Y2Ni6B(111) slab in Fm-3m, slab thickness = 4.5 Å
functional: HSE
electron work function: 3.10 eV